DFT results

According to SOGGA, selenium substituting for arsenic (site 1 of 2) in In<sub>8</sub>N<sub>3</sub>As<sub>5</sub> (space group I-4m2) (1-in-10 replacement) has a density of states within about 0.4 eV of the Fermi level of 0.148 states/eV per atom.

At the r2SCAN+D3(BJ) level, neutral tantalum on the tin site (site 2 of 2) in Ta<sub>2</sub>Sn<sub>3</sub>Se<sub>10</sub> (space group P-3m1) (45-site supercell) shows a mean outward shift of the defect site's first shell of neighbours of -0.106 Å and a largest shift of a host atom of 0.112 Å.

At the LDA level, BaPd<sub>2</sub>Ag<sub>4</sub> (1 0 0) (space group I4/mmm) (3.5 Å thin film) (remark: doubtful: it includes the strain energy of another functional's geometry) shows a surface energy of 1.5 J/m².

At the MACE-MPA-0 (machine-learned potential) level, a neutral vacant sulfur site (site 3 of 4) in Cd<sub>4</sub>SnS<sub>4</sub>Se (space group Cm) (30-atom supercell, referenced to the pure elements) shows a formation energy of 1.7 eV.

At the PBEsol level, AgFeI<sub>4</sub> (space group I-4) (remark: not the ground state) shows a formation energy of -0.3 eV per atom.

According to r2SCAN, Cu<sub>2</sub>MnSiSe<sub>4</sub> (space group Pmn2<sub>1</sub>) has a lattice constant a of 7.906 Å, a lattice constant b of 6.755 Å and a lattice constant c of 6.497 Å.

At the PBEsol+DMFT level, Ti<sub>2</sub>CSb (space group R-3m) shows a calculated band gap of 0.0 eV.

At the r2SCAN level, a neutral Ag-on-V antisite in AgCu2VSe4 (space group P-42m) (32-atom cell) shows a mean outward shift of the defect site's first shell of neighbours of 0.239 Å and a largest shift of a host atom of 0.241 Å.